DFT results

| compound | system | theory | remark | lattice thermal conductivity at 300 K (with only the defect's mass change) [W/(m K)] |
|---|---|---|---|---|
| beta-SiC | Ir replacing Si, +1 charge state, 1 × 10²⁰ defects per cm³, excluding phonon scattering by free carriers | HSE06 (partly with r²SCAN force constants) + T-matrix and Boltzmann transport | the same calculation in r2SCAN missed its lab check on dopants that give free carriers; from a small supercell, whose images affect the defect strongly | 178 |